According to PBE+D3(BJ), As substituting for Se in zinc-blende CdSe [F-43m] (1 in 16) (remark: doubtful: it includes the strain energy of another functional's geometry) has a ΔE_sub of 2.06 eV.
According to PBE, the Cl_O defect (next to 2 Ge and 1 Si) in GeSiO4 [Cmmm, #65] (1 in 16) has a ΔE_sub of 6.78 eV.
According to PBEsol, the Mg_La defect in LaBa2SbO6 [R-3, #148] (1 in 4) has a ΔE_sub of 4.35 eV.
At the MACE-MPA-0 (machine-learned potential) level, the In_Na defect in Na-Sn compound NaSn5 [P-42_1m, #113] (1 in 4) shows a ΔE_sub of 0.63 eV.
At the PBE level, the S_N defect (site 4 of 4) in α-silicon nitride (1 in 16) (remark: doubtful) shows a ΔE_sub of 4.78 eV.
At the optB88-vdW level, the P_Te defect in TiSeTe [P-6m2, #187] (1 in 8) (remark: doubtful: it includes the strain energy of another functional's geometry) shows a ΔE_sub of 0.34 eV.
According to LDA, the P_S defect in Pt2STe2Se [P3m1, #156] (1 in 4) (remark: doubtful: it includes the strain energy of another functional's geometry) has a ΔE_sub of 0.29 eV.
At the PBEsol level, the Si_Ge defect in Ta6SnGe (tantalum tin germanide) [Pm-3, #200] (1 in 4) shows a ΔE_sub of -0.37 eV.
At the r2SCAN+D3(BJ)-ATM level, the I_S defect in Ga4TeSSe2 [P3m1, #156] (1 in 4) (remark: doubtful: it includes the strain energy of another functional's geometry) shows a ΔE_sub of 1.59 eV.
According to revPBE, Ga substituting for C in LiC [Immm] (1 in 16) (remark: doubtful: it includes the strain energy of another functional's geometry) has a ΔE_sub of 3.47 eV.
According to PET-MAD-S 1.6+D3(BJ) (machine-learned potential), the Cl_Se defect in ZrHfS2Se2 [P-3m1, #164] (1 in 8) has a ΔE_sub of -0.88 eV.
At the r2SCAN+rVV10 level, the N_C defect in TiNbC2 (titanium niobium carbide) [R-3m, #166] (1 in 14) (remark: doubtful: it includes the strain energy of another functional's geometry) shows a ΔE_sub of -1.64 eV.
At the PBE level, the S_Sb defect (next to 1 Cd and 3 Sn) in CdSnSb2 (cadmium tin antimonide) [R3m, #160] (1 in 14) shows a ΔE_sub of 0.06 eV.
At the PET-MAD-S 1.6 (machine-learned potential) level, the Ge_Si defect (site 1 of 2) in Sr3LaSi8 (strontium lanthanum silicide) [R32, #155] (1 in 16) shows a ΔE_sub of -0.10 eV.
At the PBE level, the Cu_Mg defect in magnesium gallate [I4_1/amd, #141] (1 in 4) shows a ΔE_sub of 5.10 eV.
At the PBE level, the F_N defect (site 4 of 4) in TaNb5N6 (tantalum niobium nitride) [Pmm2, #25] (1 in 12) (remark: doubtful: it includes the strain energy of another functional's geometry) shows a ΔE_sub of 2.28 eV.
At the PBE level, the Mg_Ti defect (site 2 of 2) in HfTi3Si8 (hafnium titanium silicide) [C222, #21] (1 in 6) (remark: doubtful: it includes the strain energy of another functional's geometry) shows a ΔE_sub of 2.60 eV.
According to vdW-DF-C09, B substituting for C in C [Ia-3] (1 in 32) (remark: doubtful: it includes the strain energy of another functional's geometry) has a ΔE_sub of 1.29 eV.
At the PBE level, the Ni_Li defect (site 1 of 2) in Li2TaNbO6 (lithium tantalum niobium oxide) [R3, #146] (1 in 8) shows a ΔE_sub of 4.22 eV.
According to SevenNet-0 (machine-learned potential), the F_O defect (site 1 of 3) in ScLuAl2O6 (scandium lutetium aluminum oxide) [P-3m1, #164] (1 in 18) has a ΔE_sub of 0.76 eV.
According to PBE, In substituting for Mo in WMoSSe3 [P3m1] (1 in 4) (remark: doubtful: it includes the strain energy of another functional's geometry) has a ΔE_sub of 4.58 eV.
According to PBE, B substituting for C in Si3CGe2 [I-4m2] (1 in 5) (remark: doubtful: it includes the strain energy of another functional's geometry) has a ΔE_sub of -1.03 eV.
At the PBE level, the S_Sb defect (site 3 of 4) in AlIn5As2Sb4 [P3m1, #156] (1 in 16) shows a ΔE_sub of -0.38 eV.
At the rVV10 level, the Bi_Sn defect in a sheet of SnSb2Te4 (under +1% of biaxial strain in its plane, 1 in 4) (remark: doubtful: it includes the strain energy of another functional's geometry) shows a ΔE_sub of 0.83 eV.